When an O atom (bonded to 2 In and 2 Zn at 2.00 to 2.52 Å) in amorphous In-Ga-Zn oxide (In:Ga:Zn = 5:1:6) (defect-free, quenched sample 6) is calculated with HSE06 on r²SCAN geometries (remark: such values missed their lab check; a learned potential made the glass), the ¹⁷O quadrupolar coupling constant C_Q is 6.67 MHz.

When an O atom (bonded to 2 Ga and 1 Zn; 3.98 Å from the defect) at an O vacancy holding two H (charge 0; as two H on metals; the missing O was bonded to 1 In, 1 Ga and 1 Zn; nearest metals Ga at 1.7 Å, Zn at 2.1 Å, In at 2.3 Å, Ga at 3.3 Å and Ga at 3.7 Å) in a-In–Ga–Zn–O with cation ratio In:Ga:Zn = 1:4:1 is calculated with HSE06 on r²SCAN geometries (remark: such values missed their lab check; a learned potential made the glass; the sign means little, as η is near 1), the ¹⁷O quadrupolar coupling constant C_Q is 5.43 MHz.

We ran DFT (r2SCAN) on an O atom (bonded to 1 In and 3 Zn at 1.94 to 2.11 Å) in a-InZnO (In:Zn = 1:3) (defect-free, melt-quenched sample 5) (remark: such values missed their lab check; a learned potential made the glass) and found that its ¹⁷O quadrupolar coupling constant C_Q is 0.65 MHz and its quadrupolar asymmetry is 0.65.

We ran HSE06 on r²SCAN geometries on an O atom (bonded to 4 In; 3.96 Å from the defect) at interstitial H (charge -1; as H on metal; nearest metals Zn at 1.7 Å, In at 2.1 Å, In at 3.0 Å, Zn at 3.3 Å and In at 3.9 Å) in amorphous In-Zn oxide (In:Zn = 2:1) (remark: such values missed their lab check; a learned potential made the glass; usually not the lowest form at this charge) and found that its ¹⁷O quadrupolar coupling constant C_Q is 2.34 MHz.